First-principles data

| Crystal | Space group | Theory | Worst-axis ρ0λ [×10⁻¹⁶ Ω m²] |
|---|---|---|---|
| CaLa₂ScSe₄ | P2/m, no. 10 | r2SCAN+rVV10 | 19.3 |
| Pd₈InSi₂ | C2/m, no. 12 | r2SCAN | 15.7 |
| Ca₃Mg₇Rh₄ | C2/m, no. 12 | r2SCAN | 25.2 |
| Pd₄Pt₂Zn | C2/m, no. 12 | r2SCAN | 13.5 |
| Fe3PtP8 | P2/m | r2SCAN | 467 |
| La₁₂MgCu₅ | Immm, no. 71 | r2SCAN | 37.7 |
| La₂Ni₂Ge₂C | C2/m, no. 12 | r2SCAN | 26.8 |
| Ca₂LaGaO | P4/mmm, no. 123 | r2SCAN | 172 |